Computed values

## AgKF2 (P63/mmc)
r²SCAN results
atomic volume: 16.4 Å^3/atom

## Cs2BeSiTe4 (C2)
r²SCAN results
ε_elec from r2SCAN: 4.54

## (105) Sc2GdRb3O6 surface (I-42d)
r²SCAN results
specific surface energy: 0.92 J/m²

## YTlSe2 (I4/mcm)
HSE06+D3 results
magnetic moment per atom: 0.00 μB per atom

## (001) orthorhombic VCaO3 surface (Pnma)
r²SCAN results
specific surface energy: 1.13 J/m²

## YKGeS3 (Pnma)
r2SCAN+rVV10 results
K_0: 33 GPa

## Ga2Li2Ge2Si10Se2S (P-3m1)
r2SCAN+rVV10 results
calculated density: 3.25 g/cm3
energy above the convex hull of competing phases: 30 meV/atom
cohesive energy (E_coh): 4.25 eV/atom

## wurtz-stannite HgCu2SiSe4
r²SCAN results
calculated E_gap: 0.30 eV